Simulation summary

surface reaction CH₃C(CH₃)N_ads → CH₃C(CH₂)N_ads + H_ads on single-crystal Mo(110) by harmonic transition-state theory on RPBE//rev-vdW-DF2 => log10 of the forward rate constant in s⁻¹ (200 °C) 6.7, log10 of the forward rate constant in s⁻¹ (300 °C) 7.8, log10 of the forward rate constant in s⁻¹ (400 °C) 8.5, log10 of the backward rate constant in s⁻¹ (300 °C, per site at unit coverages) 3.1
H-elimination step cyclo[CH₂CH₂CH₂CH₂CH₂]* → cyclo[CH₂CH₂CH₂CH₂CH]* + H* on an Ir(111) slab by harmonic transition-state theory on RPBE//rev-vdW-DF2 (remark: the reactant is unbound in this method, so this means little) => log10 of the forward rate constant in s⁻¹ (200 °C) 5.4, log10 of the forward rate constant in s⁻¹ (300 °C) 6.8, log10 of the forward rate constant in s⁻¹ (400 °C) 7.7
reaction Ru(PhEt)(chd)* → Ru(PhEt)* + chd* on Ru(0001) precovered with 5.0 O per nm², 1.59 nm² cell, PhEt: ethylbenzene, chd: 1,3-cyclohexadiene by harmonic transition-state theory on rev-vdW-DF2 (remark: this method missed its lab check on clean surfaces' barriers; DFT didn't follow the whole path; may be too fast, as any rise to the separated fragments isn't counted) => log10 of the forward rate constant in s⁻¹ (200 °C) -25.7, log10 of the forward rate constant in s⁻¹ (300 °C) -18.7, log10 of the forward rate constant in s⁻¹ (400 °C) -13.7, log10 of the reaction probability per collision from the gas (300 °C, if the layer doesn't block it) -21.1
reaction SiHN(CH3)2* → N(CH3)2* + SiH* on Si/Ti-terminated C54-TiSi2(131) (axes a < b < c) by harmonic transition-state theory on optB88-vdW//rev-vdW-DF2 (remark: the same calculation in rev-vdW-DF2 missed its lab check on barriers) => log10 of the forward rate constant in s⁻¹ (200 °C) 11.0, log10 of the forward rate constant in s⁻¹ (300 °C) 11.4, log10 of the forward rate constant in s⁻¹ (400 °C) 11.7, log10 of the backward rate constant in s⁻¹ (300 °C, per site at unit coverages) 9.8
reaction TaCl₅* + AlI₃* → AlClI₃* + TaCl₄* on the Al-terminated Al₃Ta(110) surface by harmonic transition-state theory on r2SCAN+rVV10//rev-vdW-DF2 (remark: the same calculation in rev-vdW-DF2 missed its lab check on barriers; the path may rise further; a much lower path may exist; only an estimate, as no saddle converged; further bonds break past the saddle) => log10 of the forward rate constant in s⁻¹ (200 °C, per site at unit coverages) -6.2, log10 of the forward rate constant in s⁻¹ (300 °C, per site at unit coverages) -2.8, log10 of the forward rate constant in s⁻¹ (400 °C, per site at unit coverages) -0.5
direct dissociation of CH* to adsorbed C and adsorbed H over Ni(111) by harmonic transition-state theory on rev-vdW-DF2 (remark: this method missed its lab check on barriers) => log10 of the forward rate constant in s⁻¹ (200 °C) 0.7, log10 of the forward rate constant in s⁻¹ (300 °C) 3.0, log10 of the forward rate constant in s⁻¹ (400 °C) 4.5, log10 of the backward rate constant in s⁻¹ (300 °C, per site at unit coverages) 6.2
reaction H2* → 2 H* on Si-terminated hexagonal MoSi2(10-11) by harmonic transition-state theory on RPBE//rev-vdW-DF2 => log10 of the forward rate constant in s⁻¹ (200 °C) 1.9, log10 of the forward rate constant in s⁻¹ (300 °C) 3.2, log10 of the forward rate constant in s⁻¹ (400 °C) 4.1, log10 of the backward rate constant in s⁻¹ (300 °C, per site at unit coverages) 1.2, log10 of the reaction probability per collision from the gas (300 °C) -8.7
reaction SiHCH3* → SiCH3* + H* on Si-terminated ZrSi2(021) (axes c < a < b) by harmonic transition-state theory on optB88-vdW//rev-vdW-DF2 (remark: the same calculation in rev-vdW-DF2 missed its lab check on barriers) => log10 of the forward rate constant in s⁻¹ (200 °C) 10.6, log10 of the forward rate constant in s⁻¹ (300 °C) 11.1, log10 of the forward rate constant in s⁻¹ (400 °C) 11.4, log10 of the backward rate constant in s⁻¹ (300 °C, per site at unit coverages) 7.3
elementary step SiCl₂N(CH₃)₂* + * → N(CH₃)₂* + SiCl₂* on tetragonal WSi₂(112) with Si termination by harmonic transition-state theory on optB88-vdW//rev-vdW-DF2 (remark: the same calculation in rev-vdW-DF2 missed its lab check on barriers) => log10 of the forward rate constant in s⁻¹ (200 °C) 10.3, log10 of the forward rate constant in s⁻¹ (300 °C) 10.8, log10 of the forward rate constant in s⁻¹ (400 °C) 11.2, log10 of the backward rate constant in s⁻¹ (300 °C, per site at unit coverages) 9.8
the reaction TiBr4* + AlH2* → AlH2Br* + TiBr3* on Al-terminated Al3Ti(110) by harmonic transition-state theory on optB88-vdW//rev-vdW-DF2 (remark: the same calculation in rev-vdW-DF2 missed its lab check on barriers; the program warned about an electronic state) => log10 of the forward rate constant in s⁻¹ (200 °C, per site at unit coverages) 10.5, log10 of the forward rate constant in s⁻¹ (300 °C, per site at unit coverages) 10.9, log10 of the forward rate constant in s⁻¹ (400 °C, per site at unit coverages) 11.1, log10 of the backward rate constant in s⁻¹ (300 °C, per site at unit coverages) 10.1
the reaction CH3NC* → CH2NC* + H* on Rh(111) by harmonic transition-state theory on optB88-vdW//rev-vdW-DF2 (remark: the same calculation in rev-vdW-DF2 missed its lab check on barriers) => log10 of the forward rate constant in s⁻¹ (200 °C) 1.9, log10 of the forward rate constant in s⁻¹ (300 °C) 3.5, log10 of the forward rate constant in s⁻¹ (400 °C) 4.6, log10 of the backward rate constant in s⁻¹ (300 °C, per site at unit coverages) 5.4
Al(CH₃)BrCl(a) → AlBrCl(a) + CH₃(a), Al₃Sc(111), Al/Sc termination by harmonic transition-state theory on optB88-vdW//rev-vdW-DF2 (remark: the same calculation in rev-vdW-DF2 missed its lab check on barriers) => log10 of the forward rate constant in s⁻¹ (200 °C) 2.6, log10 of the forward rate constant in s⁻¹ (300 °C) 4.2, log10 of the forward rate constant in s⁻¹ (400 °C) 5.4, log10 of the backward rate constant in s⁻¹ (300 °C, per site at unit coverages) 7.7, log10 of the reaction probability per collision from the gas (300 °C) 0.0
CH₂CCHCHCHCHCC* decomposition to CH₂CCHCH* + CHCHCC* on an Si-terminated PtSi(011) slab with axes labelled so that b < a < c by harmonic transition-state theory on RPBE//rev-vdW-DF2 (remark: a much lower path may exist) => log10 of the forward rate constant in s⁻¹ (200 °C) -13.1, log10 of the forward rate constant in s⁻¹ (300 °C) -8.7, log10 of the forward rate constant in s⁻¹ (400 °C) -5.6, log10 of the backward rate constant in s⁻¹ (300 °C, per site at unit coverages) -11.2
the reaction Al(C2H5)2Cl* → Al(C2H5)2* + Cl* on Al/Ni-terminated NiAl(110) by harmonic transition-state theory on r2SCAN+rVV10//rev-vdW-DF2 (remark: the same calculation in rev-vdW-DF2 missed its lab check on barriers; no saddle was found on the path) => log10 of the forward rate constant in s⁻¹ (200 °C) 12.8, log10 of the forward rate constant in s⁻¹ (300 °C) 13.0, log10 of the forward rate constant in s⁻¹ (400 °C) 13.1, log10 of the backward rate constant in s⁻¹ (300 °C, per site at unit coverages) 12.8, log10 of the reaction probability per collision from the gas (300 °C) 0.0
Ta(NH₂)Cl* + HCl* formation from Ta(HCl)(NH₂)Cl* on the (10-11) plane of ε-TaN with a terminating N layer by harmonic transition-state theory on r2SCAN+rVV10//rev-vdW-DF2 (remark: the same calculation in rev-vdW-DF2 missed its lab check on barriers; a reactant or product has no intact minimum; further bonds break past the saddle) => log10 of the forward rate constant in s⁻¹ (200 °C) 6.2, log10 of the forward rate constant in s⁻¹ (300 °C) 7.3, log10 of the forward rate constant in s⁻¹ (400 °C) 8.1
reaction CCHCHCHC* → CHCHCHC* + C* on Ni/Si-terminated NiSi(010) (axes b < a < c) by harmonic transition-state theory on optB88-vdW//rev-vdW-DF2 (remark: the same calculation in rev-vdW-DF2 missed its lab check on barriers; the surface itself rearranges) => log10 of the forward rate constant in s⁻¹ (200 °C) -2.3, log10 of the forward rate constant in s⁻¹ (300 °C) 0.4, log10 of the forward rate constant in s⁻¹ (400 °C) 2.4, log10 of the backward rate constant in s⁻¹ (300 °C, per site at unit coverages) -2.3
reaction Cu(acac)* + O* → Cu* + CH3C(O)2CHC(CH3)O* on Cu(111), acac: acetylacetonate by harmonic transition-state theory on rev-vdW-DF2 (remark: this method missed its lab check on barriers; the saddle is only one stage's, and another may be higher; DFT didn't follow the whole path) => log10 of the forward rate constant in s⁻¹ (200 °C, per site at unit coverages) -1.1, log10 of the forward rate constant in s⁻¹ (300 °C, per site at unit coverages) 1.0, log10 of the forward rate constant in s⁻¹ (400 °C, per site at unit coverages) 2.5, log10 of the backward rate constant in s⁻¹ (300 °C, per site at unit coverages) 10.1
dissociation of adsorbed SiFN(CH₃)₂ into adsorbed SiN(CH₃)₂ and F on the Co/Si-terminated CoSi(100) surface by harmonic transition-state theory on rev-vdW-DF2 (remark: this method missed its lab check on barriers) => log10 of the forward rate constant in s⁻¹ (200 °C) 5.2, log10 of the forward rate constant in s⁻¹ (300 °C) 6.5, log10 of the forward rate constant in s⁻¹ (400 °C) 7.4, log10 of the backward rate constant in s⁻¹ (300 °C, per site at unit coverages) 11.6
transfer of one nitrogen atom from adsorbed MoN(PF₃) to the Mo/N-terminated β-Mo₂N(001) surface to leave adsorbed Mo(PF₃) by harmonic transition-state theory on optB88-vdW//rev-vdW-DF2 (remark: the same calculation in rev-vdW-DF2 missed its lab check on barriers) => log10 of the forward rate constant in s⁻¹ (200 °C) 4.4, log10 of the forward rate constant in s⁻¹ (300 °C) 5.8, log10 of the forward rate constant in s⁻¹ (400 °C) 6.8, log10 of the backward rate constant in s⁻¹ (300 °C, per site at unit coverages) 7.8
surface reaction CH₃CH(CH)NC(CH₃)N_ads → CH₃CH(C)NC(CH₃)N_ads + H_ads on single-crystal Co(0001) by harmonic transition-state theory on RPBE//rev-vdW-DF2 => log10 of the forward rate constant in s⁻¹ (200 °C) 7.7, log10 of the forward rate constant in s⁻¹ (300 °C) 8.7, log10 of the forward rate constant in s⁻¹ (400 °C) 9.4, log10 of the backward rate constant in s⁻¹ (300 °C, per site at unit coverages) 4.4
the reaction CH3CHCH3* → CH3CCH3* + H* on W(110) by harmonic transition-state theory on RPBE//rev-vdW-DF2 => log10 of the forward rate constant in s⁻¹ (200 °C) 8.3, log10 of the forward rate constant in s⁻¹ (300 °C) 9.1, log10 of the forward rate constant in s⁻¹ (400 °C) 9.7, log10 of the backward rate constant in s⁻¹ (300 °C, per site at unit coverages) 5.8
reaction SiCl₂F* → SiClF* + Cl* on Ru/Si-terminated CsCl-type RuSi(110) by harmonic transition-state theory on rev-vdW-DF2 (remark: this method missed its lab check on barriers; the saddle is mainly another motion than the bond's breaking) => log10 of the forward rate constant in s⁻¹ (200 °C) 4.1, log10 of the forward rate constant in s⁻¹ (300 °C) 5.7, log10 of the forward rate constant in s⁻¹ (400 °C) 6.8, log10 of the backward rate constant in s⁻¹ (300 °C, per site at unit coverages) 8.7
Si₂Cl₆* → 2 SiCl₃* on Si-terminated CoSi₂(111) by harmonic transition-state theory on rev-vdW-DF2 (remark: this method missed its lab check on barriers; only an estimate, as no saddle converged) => log10 of the forward rate constant in s⁻¹ (200 °C) -3.5, log10 of the forward rate constant in s⁻¹ (300 °C) -0.6, log10 of the forward rate constant in s⁻¹ (400 °C) 1.4, log10 of the backward rate constant in s⁻¹ (300 °C, per site at unit coverages) -15.6, log10 of the reaction probability per collision from the gas (300 °C) -13.8
dissociation of adsorbed Al(C₂H₅) into Al* and C₂H₅* on Al/Rh-terminated RhAl(110) by harmonic transition-state theory on r2SCAN+rVV10//rev-vdW-DF2 (remark: the same calculation in rev-vdW-DF2 missed its lab check on barriers) => log10 of the forward rate constant in s⁻¹ (200 °C) -2.7, log10 of the forward rate constant in s⁻¹ (300 °C) -0.2, log10 of the forward rate constant in s⁻¹ (400 °C) 1.6, log10 of the backward rate constant in s⁻¹ (300 °C, per site at unit coverages) 8.8
SiBrCl(a) → SiCl(a) + Br(a) on the Si-terminated (10-12) face of NbSi₂ by harmonic transition-state theory on RPBE//rev-vdW-DF2 (remark: the saddle has no imaginary mode on a rigid slab; the surface itself rearranges) => log10 of the forward rate constant in s⁻¹ (200 °C) 9.7, log10 of the forward rate constant in s⁻¹ (300 °C) 10.2, log10 of the forward rate constant in s⁻¹ (400 °C) 10.5, log10 of the backward rate constant in s⁻¹ (300 °C, per site at unit coverages) 2.5